Simulation summary

Q: What does HSE06@PBE give for a two-dimensional (2D) nanosheet of In3GaSe4 (space group P2_1/m, no. 11) (1-layer slab) (remark: doubtful)?
A: The conduction band minimum below the vacuum level is 4.2 eV.

Task: estimate the PBE result for the (100) surface of MnP-type IrSi (space group Pnma) (11.1 Å film) (remark: doubtful: it includes the strain energy of another functional's geometry).
Answer: γ_surf 2.5 J m⁻²